{"formula": "Au (gold)", "sg": "Fm-3m", "case": "rhodium on a gold site at a coherent twin boundary (CTB) on (111)", "xc": "PBEsol on r2SCAN geometries", "remark": "not checked against measurements", "segregation energy at the site closest to the fault plane (negative = bound) [eV]": 0.071, "ΔE_seg (most favorable site near the fault, negative = segregation favored) [eV]": 0.044}
{"formula": "Ir (iridium)", "sg": "Fm-3m", "case": "Mg replacing Ir at the peak of the γ-surface path for a 1/6[11-2] displacement on (111)", "xc": "r²SCAN", "remark": "not checked against measurements", "segregation energy at the site closest to the fault plane (negative = bound) [eV]": -0.151, "Δγ per 1% of sites (dilute random solution estimate) [mJ/m²]": -7.8}
{"formula": "GaSb (gallium antimonide)", "sg": "F-43m", "case": "Mn_Ga at the (111) intrinsic stacking fault, net charge -1 e", "xc": "PBEsol on r2SCAN geometries", "remark": "not checked against measurements", "dopant segregation energy at the site closest to the fault plane, taken from the side of the polar fault with the lower dopant energy, negative values meaning segregation is favored [eV]": -0.010}
{"formula": "Ga_Ir defect 0.8 Å beneath the Si-terminated (011) surface of IrSi", "case": "unit cell with b < a < c, Ga leaves the site during geometry optimization", "xc": "BEEF-vdW on rescaled rev-vdW-DF2 geometries", "remark": "the same calculation in rev-vdW-DF2 missed its lab check on pure metals; reference state: a whole plane shifted sideways, so it may depend on the slab's size", "E_segr from a like site at 3.5 Å depth to this site (negative if exothermic) [eV]": -0.60}